tetragonal Be1 Cd1 S2 (I-42d, no. 122) | DFT-r2SCAN | density ρ 4.04 g/cc | formation energy with respect to competing phases 36 meV atom⁻¹ | atomisation energy per atom 3.67 eV atom⁻¹
AgRhTe4 (P21/c) | DFT-r2SCAN | average volume per atom 25.5 Å3/atom
A15 Mo3Sn (100) surface (Pm-3n, no. 223) | DFT-PBEsol | surface energy γ 2.23 J/m2
orthorhombic In1 Pt1 Sr1 (112) surface (Pnma, no. 62) | DFT-r2SCAN | ΔE_ads of undissociated N2 at the r²SCAN level -0.19 eV